When NbOI2-type monolayer NbOI2 (ε = +2% along the halide-bridged direction, metal-oxygen chain axis held fixed, relaxed from a polar initial structure) is calculated with DFT-PBEsol (remark: the same calculation in r2SCAN+rVV10 missed its lab check), the ferroelectric displacement of the metal cations along the M–O chain axis is 0.032 Å.